Calculated properties

PBEsol+DMFT predicts that substitutional aluminum on the indium site (Al_{In}) in antiperovskite Ni3InN (substituted fraction x = 1/8) has a maximum long-time d-shell magnetic moment in the paramagnetic phase of 0.050 μB and a largest unscreened (instantaneous) d-shell local moment of 1.020 μB.

PBEsol+DMFT gives the (100) surface of NbNiSi [P4/nmm] (3.5 Å film) a maximum long-time d-shell magnetic moment in the paramagnetic phase of 0.127 μB, a largest unscreened (instantaneous) d-shell local moment of 1.740 μB and a quasi-particle mass in units of the bare band mass of 1.172.

PBEsol+DMFT gives the K2NaCrH6(110) surface [Fm-3m, No. 225] (slab thickness = 8.5 Å) a maximum long-time d-shell magnetic moment in the paramagnetic phase of 3.326 μB and a largest unscreened (instantaneous) d-shell local moment of 3.501 μB.

PBEsol+DMFT predicts that substitutional ruthenium on the gallium site (Ru_{Ga}) in In3GaP4 [Pm, No. 6] (substituted fraction x = 1/4) has a maximum long-time d-shell magnetic moment in the paramagnetic phase of 0.281 μB and a largest unscreened (instantaneous) d-shell local moment of 1.405 μB.

PBEsol+DMFT gives TaCo [P63/mmc, No. 194] a maximum long-time d-shell magnetic moment in the paramagnetic phase of 0.173 μB, a largest unscreened (instantaneous) d-shell local moment of 1.469 μB and a quasi-particle mass in units of the bare band mass of 1.198.

PBEsol+DMFT gives a neutral zinc-on-tin antisite defect (Zn_{Sn}) in Nb4ZnSnC2 [P-6m2, No. 187] (calculated in a cell of 32 atoms) a maximum long-time d-shell magnetic moment in the paramagnetic phase of 0.091 μB and a largest unscreened (instantaneous) d-shell local moment of 1.714 μB.

PBEsol+DMFT predicts that substitutional palladium on the aluminum site (Pd_{Al}) in β-Al2TiO5 [Cmcm, No. 63] (12.5% Pd substitution) has a maximum long-time d-shell magnetic moment in the paramagnetic phase of 0.753 μB and a largest unscreened (instantaneous) d-shell local moment of 1.181 μB.

PBEsol+DMFT predicts that Nb2W3MoC6 [Pmm2, No. 25] has a maximum long-time d-shell magnetic moment in the paramagnetic phase of 0.124 μB and a largest unscreened (instantaneous) d-shell local moment of 1.709 μB.